Computed values

Compound; Space group; Case; Method; Remark; Result
Mo; Im3̄m, No. 229; ordered alloy with As substituting for 1 of 16 Mo atoms, neutral Mo₁₅As supercell, space group Pm-3m, uniaxial tension along [100], transverse stresses relaxed; PBEsol; -; "true stress at 13.8% elongation 23.6 GPa; true stress at 15% elongation 22.6 GPa"
clean Ru(0001); -; C atom (bonded to H and 2 C) of intact adsorbed Pt(MeCp)Me3, coverage = 0.99/nm2; r2SCAN ΔSCF on r2SCAN+rVV10 geometries; "its lab check passed, but had no case like this; partly dissociated, with a bond stretched by over 18%; at best metastable, as a reacted form is lower"; C 1s binding energy (referenced to the Fermi level, calibrated to one measured line) 283.55 eV
lone Al atom adsorbed on Ti(0001) with both in-plane lattice constants expanded by 1.5%; -; -; RPBE; not checked against measurements; hopping barrier along the easiest diffusion direction 0.105 eV
amorphous In-Zn oxide (In:Zn = 1:5); -; "O atom (bonded to 1 In and 3 Zn; to 1 In and 4 Zn without the defect; 2.87 Å from the defect) at an O vacancy holding one H (charge +1; as H on metal; the missing O was bonded to 1 In and 3 Zn; nearest metals Zn at 2.0 Å, Zn at 2.2 Å, In at 2.6 Å, Zn at 2.7 Å and Zn at 3.2 Å)"; HSE06 on r2SCAN geometries; "such values missed their lab check; a learned potential made the glass"; C_Q (e²qQ/h) of ¹⁷O -4.48 MHz
rutile TiO₂; -; Tc dopant on a Ti site (TcTi), total magnetic moment 1 μB for q = +2 and 2 μB for q = +1; HSE06; depends on the cell's size; "generalized coordinate change ΔQ, charge states +2/+1 2.21 amu^½ Å; largest atom displacement on changing charge state, +2/+1 0.11 Å"
MoP; P6̄m2, No. 187; Mg diffusion via vacancies, substituting for Mo, as a complex with a vacant Mo site; optB86b-vdW on r2SCAN geometries; "not checked against measurements; a structure wasn't relaxed in its final electronic state; a saddle isn't fully relaxed; activation energies built on it missed their lab check"; "migration energy in the (001) plane 3.92 eV; upper bound on the migration barrier for three-dimensional diffusion 5.49 eV; highest transition-state energy among the impurity hops, referenced to the ground-state impurity–vacancy complex 0.98 eV"
4H-SiC; -; Mg–P defect pair (MgSi–PC), 4H polytype, charge +1, spin 1, on the quasi-cubic site of C and the quasi-cubic site of Si, about Cs symmetry, nucleus: P with 3 Si at 2.14 to 2.16 Å and 1 Mg at 2.36 Å, part of the defect, 3.19 Å from the atom with the most spin; HSE06; the isotropic part lacks core polarization; "isotropic ³¹P hyperfine coupling constant 131 MHz; ³¹P dipolar HFC A_dip (A∥ = A_iso + 2A_dip) 26.0 MHz"
zero-bias junction of w-Zn₀.₆₇Mg₀.₃₃O(0001) with N-terminated VN(111) on both sides; -; 8-cation-layer film, minority cations ordered in zigzag chains, NaCl-type VN electrodes strained to the film's lattice, monodomain, sharp interfaces; HSE06 band edges on the r2SCAN+rVV10 line-up; "this method missed its lab check; an electrode reconstructed"; "Schottky barrier for electrons Φ_Bn (P away from the contact) 0.74 eV; electron barrier height for polarization directed toward the interface 1.23 eV; φ_Bp at the interface where P points from the electrode into the film 2.71 eV; hole injection barrier at the electrode to which the polarization points 2.22 eV"
SiH2(NHtBu)2 adsorbed on a free monolayer of WSe2; -; coverage 0.66 per nm², intact; r2SCAN+rVV10; -; closest nonbonded contact between adsorbate H and surface Se 2.85 Å
Ru2Al3; I4/mmm; free-standing 2.14 nm thick (001) film, 15 atomic layers, both faces Al-terminated and cut 1.26 Å above the next Ru layer, 300 K, current along [010]; r2SCAN; not checked against measurements; "conductance per unit width in the ballistic limit 13.4 G₀/nm; ballistic conductance per unit cross-sectional area 0.486 ×10¹⁵ S/m²; ballistic conductance per unit area normalised by its bulk value 0.995; σ/σ_bulk in the constant relaxation time approximation with τ = τ_bulk 1.05"
clean Cu(111); -; "C atom (in CO; bonded to O, and to 3 Cu of the surface) of the adsorbed product of the step Ni(CO)4 → Ni(CO)3* + CO*, coverage = 1.14/nm2"; r2SCAN ΔSCF on r2SCAN+rVV10 geometries; "its lab check passed, but had no case like this; the product may have lower forms"; C 1s binding energy (referenced to the Fermi level, calibrated to one measured line) 285.62 eV
alpha-Al₂O₃; -; Pt interstitial defect (Ptᵢ), charge -1, spin 1/2, about C1 symmetry, nucleus: Pt with 3 O at 2.15 to 2.24 Å and 4 Al at 2.29 to 2.31 Å, part of the defect and with the most spin; DD-PBE0 on HSE06 geometries; "transition-metal guests' couplings missed their lab check; this charge is never the stable one"; "¹⁹⁵Pt isotropic hyperfine constant 19111 MHz; b(¹⁹⁵Pt) (A_∥ = a_iso + 2b) 101 MHz"
surface reaction CF₂_ads → CF_ads + F_ads on single-crystal Rh(100); -; -; rev-vdW-DF2; not checked against measurements; reaction energy relative to isolated adsorbed species, without coadsorbate interactions -0.89 eV
(101) surface of α-cristobalite SiO₂ with 4.9 Q³ silanols/nm²; -; "band of the bend of CH bonded to two C and Mg (mixed with the C-C stretch of CH bonded to two C and Mg; the 2nd highest in wavenumber of 4 such; 2 modes per cell) at the reacting site after the step O-SiMe3* + MgCp2 → O-Mg(C5H5)* + Si(C5H5)Me3 (earlier: SiMe3(NMe2) binds at O-H and loses NMe2 as HNMe2), slab model with a cell area of 1.6 nm²"; PBEsol; "not checked against measurements; the product may have lower forms"; IR band intensity per simulation cell (electric field along the surface normal) 5.3 km/mol
SiO2 on the polar faces of 4H-SiC; -; "C atom (bonded to 4 Si at 1.85 to 2.14 Å; 3.0 Å from the defect's centre; 3.9 Å into the 4H-SiC from the interface at the Si face (0001) of 4H-SiC) at a C vacancy (charge -2; 6.4 Å into the 4H-SiC from the interface at the Si face (0001) of 4H-SiC) in a stack"; PBEsol ΔSCF on HSE06 geometries; "atoms' shifts narrowly missed their lab check; one small model of the interface"; "ΔE_B(C 1s) relative to the mean E_B inside the 4H-SiC without the defect -1.24 eV; C 1s binding energy shift due to initial-state effects, relative to the line averaged over the 4H-SiC interior before the defect is introduced -1.03 eV; C 1s final-state shift with respect to the mean line in the interior of pristine 4H-SiC -0.21 eV"
(0001) face of beta-Si₃N₄ carrying 6.0 NH₂ sites and 6.0 NH sites per nm²; -; "band of the wag of NH2 bonded to Hf and Si (mixed with the rock of NH2 bonded to Si; twist of NH2 bonded to Hf and Si; the higher in wavenumber of 2 such; one mode per cell) at the reacting site after the step N-HfCl(NH2)2* + NH3 → N-Hf(NH2)3* + HCl (earlier: HfCl4 binds at N-H and loses Cl as HCl, then NH3 replaces the grafted group's Cl with NH2, releasing HCl (twice)), slab model with a cell area of 1.5 nm²"; rev-vdW-DF2; "such values missed their lab check in r2SCAN+rVV10; the product may have lower forms"; harmonic vibrational frequency 948 1/cm
layered hexagonal (held flat) GaN with Ca on 8.33% of the cation sites and Sn on 8.33% of the cation sites; -; stress-free, one quasi-random Ga40Ca4Sn4N48 cell; r2SCAN; not checked against measurements; "a 3.398 Å; cell parameter c 4.721 Å"
ordered Hf₀.₅Zr₀.₅O₂; Pc, No. 7; Co dopant on a Hf site (CoHf), polar orthorhombic phase, Hf and Zr in alternate (001) planes, charge -2, spin 3/2, about C1 symmetry, nucleus: O with 2 Zr at 1.98 to 2.08 Å and 1 Co at 2.13 Å, 2.13 Å from the atom with the most spin, mean of 2 alike; DD-PBE0 on HSE06 geometries; -; "isotropic hyperfine parameter a for ¹⁷O -10.8 MHz; ¹⁷O anisotropic hfi parameter (A∥ − a)/2 -2.35 MHz; oxygen-17 quadrupole coupling constant (QCC) 1.35 MHz; Voronoi spin population of the atom 0.035 electrons"
GaN; -; Li–P defect pair (LiGa–PN), charge +1, spin 1/2, about C1 symmetry, nucleus: Ga with 4 N at 1.92 to 2.00 Å, 3.03 Å from the atom with the most spin; PBEsol on HSE06 geometries; "this charge is never the stable one; the isotropic part lacks core polarization"; "isotropic hf interaction constant a of ⁶⁹Ga 12.5 MHz; anisotropic part (A∥ − a_iso)/2 of the ⁶⁹Ga hyperfine interaction 1.20 MHz"
2H polytype of WSe₂ (P63/mmc) with oxygen replacing 6.25% of the selenium (2.0×10²¹ dopant atoms per cm³); -; bulk layered material, ordered neutral dopants, lattice constants fixed at pristine r2SCAN+rVV10 values, SOC neglected; LAK on r2SCAN+rVV10 geometries; "not checked against measurements; other states lie between the host-like edges"; theoretical minimum filled-to-empty band gap E_gap of the doped material across the Brillouin-zone sampling points 0.936 eV
clean InN(0001̄)-(2×2) surface with In adatoms; -; "reaction CH4(g) → CH3* + H* (dissociative adsorption; CH3 goes to the In adatom and H to the N rest atom) at an adatom and the nearest rest atom (bare In and bare N), 1.30 nm² simulation cell"; RPBE//r2SCAN+rVV10; "r2SCAN+rVV10 missed its lab check on barriers; a spin crossing wasn't calculated"; "activation barrier relative to the adsorbed state 0.69 eV; apparent barrier referenced to separated reactants 0.76 eV; reverse barrier 2.60 eV; energetic span of the reaction path (largest rise from any state to a later one) 0.76 eV"
clean Co(0001); -; ordered monolayer of the thiol C12H26S (R-SH → RS* + ½ H2, R = dodecyl), Γ = 5.44 molecules nm⁻², 2/cell; rev-vdW-DF2; "not checked against measurements; uncertain by about 0.2 μB"; change in the ferromagnetic slab's spin magnetic moment on monolayer formation -0.4 μB per molecule
Hf₀.₅Zr₀.₅O₂ on Si(001) with an interfacial SiO₂ layer; -; "Si atom (bonded to 3 O at 1.62 to 1.66 Å and 1 Si at 2.49 Å; 1.5 Å from the defect's centre; 0.5 Å into the amorphous SiO2 from the SiO2/Hf0.5Zr0.5O2 interface nearest the channel's lower face) at an O vacancy (charge 0; 1.7 Å into the amorphous SiO2 from the SiO2/Hf0.5Zr0.5O2 interface nearest the channel's lower face) in a stack"; PBEsol ΔSCF on HSE06 geometries; "atoms' shifts narrowly missed their lab check; one small model of the interface; a final state kept from drawing electrons into an empty level; the frozen core made Si's shifts 12% too large in test molecules"; "E_B(Si 2p, with defect) − E_B(Si 2p, same atom without defect) -0.73 eV; initial-state contribution to the Si 2p core-level shift relative to the same atom without the defect -0.14 eV; final-state component of the Si 2p CLS vs. the same atom in the defect-free cell -0.59 eV"
a-HfO₂ functionalized with OH at 6.7 groups/nm²; -; "O atom (in CH4AlO; bonded to H and Al, and to Hf of the surface; accepting an H bond from O, donating an H bond to O) of the adsorbed product of the step O-AlMe2* + H2O → O-AlMe(OH)* + CH4 (earlier: AlMe3 monomer binds at O-H and loses Me as CH4), coverage = 0.84/nm2"; PBEsol ΔSCF on r2SCAN+rVV10 geometries; "not checked against measurements; one small patch, and a learned potential made the glass; the product may have lower forms"; ΔE_B(O 1s) relative to O bound to 2 H in H₂O(g) -3.43 eV